rhombohedral MgPt2Zn2Ga2 (R-3m), nickel substituting for platinum, substitution level 1/8; HSE06; substitutional energy: 1.33 eV
HP3-silicon disulfide; MVS; calculated maximum gap around the Fermi energy: 3.828 eV; calculated gap between the highest occupied and lowest unoccupied levels: 3.828 eV
tetragonal SrGaAlSe4 (P4/nbm); PBEsol (remark: without LO-TO splitting); highest optical phonon frequency at Γ: 396 cm^-1
rhombohedral RaGa2Br6 (R3); rVV10; CBM effective mass: 1.17 m_0
hexagonal Fe5Si3 (P6_3/mcm), lithium substituting for iron (15-fold site), substitution level 1/20; HISS; density of states N(E) averaged over approximately EF ± 0.4 eV: 0.194 states/eV per atom; spin polarization near the Fermi level: -8.07 %; total spin moment ms of the cell: 39.15 μB; max. atomic spin moment ms: 2.710 μB
2H-YCuO2 (P6_3/mmc), cadmium substituting for copper, substitution level 1/8; vdW-DF-cx (remark: doubtful: it includes the strain energy of another functional's geometry); substitutional energy: 1.05 eV
Ti2Al3, (100) film, about 8 Å thick ({110} on the underlying cubic axes), with Ge for the outermost Al; EV93; vacuum work function: 3.40 eV
Zr2Si (I4/mcm), Na substituting for Si, 6.25% Na; PBEsol; density of states N(E) averaged over approximately EF ± 0.4 eV: 0.641 states/eV per atom
monoclinic Sc3ZrO (Cm); r2SCAN; E_form: -1.27 eV atom⁻¹
Ca3Mg2Ag (C2/m), neutral Mg-on-Ca antisite (next to 3 Ag, 6 Ca and 5 Mg), 36-atom cell; PBEsol; density of states N(E) averaged over approximately EF ± 0.4 eV: 0.756 states/eV per atom
monoclinic magnesium pyrovanadate (Mg2V2O7) (C2/c), neutral oxygen vacancy (site 1 of 4), calculated in a cell of 44 atoms; HSE06; calculated maximum gap around the Fermi energy: 2.893 eV; calculated gap between the highest occupied and lowest unoccupied levels: 2.893 eV
monoclinic UPd2S4 (C2/c), neutral sulfur on the palladium site, calculated in a cell of 28 atoms; r2SCAN; total spin moment ms of the cell: 8 μB; max. atomic spin moment ms: 1.964 μB